Computed values

low-cristobalite SiO2(101) with 4.9 NH2 per square nanometre, etch step (*O)SiF3 + H2O(g) → *OH + SiF3(OH)(g) (H2O breaking the last Si-O back bond; once the site has reacted with 2 HF), 1.63 nm² cell by r2SCAN+rVV10 (remark: not checked against measurements; the surface is metastable, as it has a lower form) -> adsorption energy E_ads before reaction (negative = exothermic) -0.63 eV, overall reaction energy (isolated reactants to isolated products) 0.50 eV, energy of the separated products relative to the separated reactants for the best site found 0.29 eV, adsorbed product complex energy with respect to the isolated reactants -0.34 eV
cubic Cu2O (Pn-3m, #224), Zn_Cu-v_O, charge -1 by r2SCAN meta-GGA -> O Bader charge (one atom, 4.0 Å from the defect center) -1.11 e, avg. Bader charge (2 Cu sites, 4.2 Å from defect center) 0.53 e, O Bader charge (one atom, 4.6 Å from the defect center) -1.09 e
wurtzite AlN (P63mc), Zn on Al's site next to a vacancy of N, charge +1, spin 1/2, about Cs symmetry by PBEsol on HSE06 geometries -> total aluminum spin population 0.58 electrons, total nitrogen spin population 0.30 electrons, total zinc spin population 0.12 electrons
zinc-blende InP (F-43m), C on P's site next to O on P's site, charge 0, Cs symmetry by r2SCAN meta-GGA (remark: the structure may be metastable in r2SCAN) -> mean C–In distance over 3 neighbors of the defect C atom in a 64-site cell with one k-point 2.216 Å, mean O–In distance over 3 neighbors of the defect O atom in a 64-site cell with one k-point 2.214 Å, total spin moment m_spin 0 μB
GaMe3 adsorbed on bare Si(111), with adatoms and rest atoms (2×2), coverage 0.65 per nm², reacted: split into GaC2H6 (on Si) and CH3 (on Si), 1 Ga-C bond opened by r2SCAN+rVV10 (remark: this method missed its lab check; other products may be lower) -> adsorption energy of the reacted state relative to the gas-phase molecule (negative if exothermic) -2.53 eV
Cu (Fm-3m, #225), ordered alloy with Be substituting for 1 of 16 Cu atoms, neutral Cu15Be cell of symmetry Im-3m by RPBE -> average cell edge a reduced to the host unit cell 3.651 Å
O-site vacancy in 5:1 Ga:Zn amorphous oxide (cation atomic ratio), 174-atom sample no. 4 by HISS + transition-state theory with r2SCAN prefactors (remark: a learned potential made the glass; not checked against measurements; corrected for the glass's own relaxation) -> log10 of the defect diffusion coefficient in cm²/s at 100 °C, with the Fermi level at the CBM and trapping at charge 0 -49.2, log10 of the defect diffusion coefficient in cm²/s at 200 °C, with the Fermi level at the CBM and trapping at charge 0 -38.7, log10 of the defect diffusion coefficient in cm²/s at 300 °C, with the Fermi level at the CBM and trapping at charge 0 -31.9, log10 of the defect diffusion coefficient in cm²/s at 400 °C, with the Fermi level at the CBM and trapping at charge 0 -27.1
a P vacancy with added F near the interface of pseudomorphic In0.5Ga0.5As on InP(001), 2.3 Å into the InP from interface 1 by r2SCAN meta-GGA (remark: one site in one model; includes a wider rearrangement of the stack; the same calculation in HSE06 missed its lab check) -> E_t − E_v (+2/0), In0.5Ga0.5As 0.01 eV
amorphous oxide with a metal composition of In:Ga:Zn = 2:1:1, Ga atom (bonded to 4 O at 1.81 to 1.86 Å), defect-free, quenched sample 8 by r2SCAN with semicore states (remark: such values missed their lab check; a learned potential made the glass) -> ⁷¹Ga QCC (C_Q) 21.9 MHz
hydroxylated m-ZrO2(-111) at a bridging OH coverage of 4.5 nm⁻², surface Zr atom (bonded to 6 O, and to Cl of the adsorbate; 1.3 Å below the adsorbate-free surface's top heavy atom) beside the adsorbed product of the step O-H* + AlMe2Cl → O-AlMeCl* + CH4, coverage 0.75 per nm² by HSE06 ΔSCF on r2SCAN+rVV10 geometries (remark: its lab check passed, but had no case like this; its calibration, in a metal, may not carry over; the product may have lower forms; less sure for a transition metal in a compound) -> E_B(Zr 3d5/2) (adsorbate-free surface E_vac = 0, calibrated to one experimental line) 186.56 eV
the reaction Mo(CH2CHCH2)Cp(CO)2* → Mo(cyclo[CCHCHCHCH])(CH2CHCH2)(CO)2* + H* on Mo(321) precovered with 1.8 CH2CHCH2 per nm², 1.67 nm² cell by harmonic transition-state theory on RPBE//rev-vdW-DF2 (remark: the layer rearranges into a higher form than its reference, and a lower one may exist; an adsorbate's ring lies on the surface, and has nearly left its metal; the search may have missed a lower arrangement of the layer; may be too fast, as any rise to the separated fragments isn't counted) -> lg(k_fwd/s⁻¹) at 200 °C 3.7, lg(k_fwd/s⁻¹) at 300 °C 5.3, lg(k_fwd/s⁻¹) at 400 °C 6.5
the aqueous cleavage of the B-O bond of BF2-OSi(OH)3 (a cluster model of borosilicate glass) by H2F3⁻, 3 further explicit waters, etchant at 1 mol/L, associative path by PBE0-D3(BJ)/SMD//B3LYP-D4 (remark: this method missed its lab check; no saddle was found, so a constrained structure stands in for it) -> Gibbs free energy of the first transition state (B-O bond formation and 2 H transfers) relative to the separated reactants at 25 °C 10.7 kJ mol⁻¹
amorphous oxide of In and Zn in the atomic ratio 1:2, Zn atom (bonded to 3 O; 3.92 Å from the defect) at an O vacancy (charge 0; the missing O was bonded to 2 In and 2 Zn; nearest metals Zn at 1.5 Å, Zn at 1.6 Å, In at 2.3 Å, In at 2.6 Å and Zn at 2.9 Å) by HSE06 on r2SCAN geometries (remark: such values missed their lab check; a learned potential made the glass) -> nuclear quadrupole coupling constant C_Q of ⁶⁷Zn 52.2 MHz
the aqueous equilibrium [Co(H2O)6]²⁺ + C5H7NO4²⁻ ⇌ [Co(C5H7NO4)(H2O)3] + 3 H2O, ligand, in any protonation state: L-glutamate by ωB97M-V/SMD//B3LYP-D4 with no outer waters (remark: this method missed its lab check; the method's mean absolute error on like measurements is 9.3 log units) -> lg K for complex formation at 25 °C 20.3, standard Gibbs free energy of reaction at 25 °C -116.0 kJ mol⁻¹
Ru (P63/mmc), Mo-C pair (Mo on Ru's site and interstitial C), 96-site supercell, 3.60 Å apart, sharing 2 host neighbours, C beside 6 Ru by PBEsol on rescaled r2SCAN geometries (remark: not checked against measurements) -> binding energy (positive for attraction) 0.042 eV
β-Ga2O3 (C2/m), Be on Ga's site next to Cl on O's site, charge 0, on the Ga site with 4 O at 1.84 to 1.87 Å and the O site with 3 Ga at 1.84 to 1.94 Å, atom: O with 1 Be at 1.63 Å and 3 Ga at 2.04 to 2.06 Å, 1.6 Å from the defect by PBEsol ΔSCF on r2SCAN geometries (remark: such values missed their lab check) -> ΔE_B(O 1s) relative to the same site in the perfect lattice -0.36 eV, O 1s core-level binding energy shift relative to the average over O sites in the perfect crystal -0.25 eV
amorphous oxide of In and Ga in the atomic ratio 1:5, Ga atom (bonded to 4 O; 2.42 Å from the defect) at interstitial H (charge +1; as a hydroxyl; nearest metals Ga at 2.4 Å, Ga at 2.5 Å, Ga at 2.6 Å, In at 2.8 Å and Ga at 2.8 Å) by LAK on r2SCAN geometries (remark: such values missed their lab check; a learned potential made the glass) -> ⁷¹Ga QCC (C_Q) 17.8 MHz
H transfer to the surface (Si2H6* → SiH3SiH2* + H*) on the Si-terminated TaSi2(10-12) slab with a preadsorbed I layer of 6.5 atoms nm⁻², 1.53 nm² cell by harmonic transition-state theory on r2SCAN+rVV10//rev-vdW-DF2 (remark: the same calculation in rev-vdW-DF2 missed its lab check on clean surfaces' barriers; the surface itself rearranges; the layer rearranges into a higher form than its reference, and a lower one may exist; the search may have missed a lower arrangement of the layer; any barrier to entering the layer is left out) -> log10 of the reactive sticking probability at 300 °C, assuming no blocking by the layer -12.3
amorphous Zn2SiO4 with one added Ir atom, mean over cells' lowest sites by DD-PBE0 on r2SCAN geometries (remark: not checked against measurements; a learned potential made the glass) -> (3+/2+) CTL above the VBM 2.58 eV, (2+/+) CTL above the VBM 3.22 eV, (+/-) CTL above the VBM 4.37 eV
amorphous oxide with a metal composition of In:Ga:Zn = 1:1:2, O atom (neighbours Ga at 1.85 Å (which has 4 O), Ga at 1.87 Å (4 O), Zn at 1.89 Å (4 O); 3.71 Å from the defect) at an O vacancy (charge 0; the missing O was bonded to 2 Ga and 1 Zn; nearest metals Zn at 1.5 Å, Ga at 1.8 Å, Ga at 2.1 Å, Zn at 3.1 Å and Zn at 3.3 Å) by r2SCAN with half a core hole (remark: such values missed their lab check; a learned potential made the glass; includes a lasting rearrangement of the glass) -> O K-edge absorption onset shift relative to the same atom without the defect -0.17 eV, shift in the center of gravity of the O K-edge absorption relative to the same atom without the defect 0.37 eV
4H-SiC, Ti_Si center, 4H polytype, quasi-cubic (k) Si site, neutral by r2SCAN + T-matrix (remark: not checked against measurements) -> lowest resonant phonon-scattering frequency, sharp or broad, from the scattering phase shifts 6.3 THz
amorphous In-Zn oxide (In:Zn = 1:3), Zn atom (neighbours O at 1.95, 2.02 and 2.15 Å; H at 1.63 Å; nearest metal Zn at 3.09 Å; 1.63 Å from the defect) at two interstitial H from a split H2 (charge 0; as one H on metal and a hydroxyl; the metals nearest to either H are Zn at 1.6 Å, Zn at 1.7 Å, Zn at 2.5 Å, Zn at 2.5 Å and In at 2.7 Å) by r2SCAN ΔSCF (remark: not checked against measurements; a learned potential made the glass; includes a lasting rearrangement of the glass) -> Zn 2p core-level shift (CLS) from the mean Zn binding energy in the pristine film 0.25 eV
amorphous oxide of In and Zn in the atomic ratio 2:1, O atom (bonded to 2 In and 2 Zn at 1.98 to 2.23 Å), defect-free, quenched sample 6 by LAK on r2SCAN geometries (remark: such values missed their lab check; a learned potential made the glass) -> C_Q (e²qQ/h) of ¹⁷O 1.24 MHz
Pt (Fm-3m), free-standing 0.68 nm thick (111) film, 3 atomic layers, with 7.5 O atoms/nm² adsorbed in an ordered layer on the top face by DFT (PBEsol) (remark: not checked against measurements) -> oxygen adsorption energy ΔE_ads per adatom (referenced to ½ O2, negative if favorable, without zero-point correction) -1.28 eV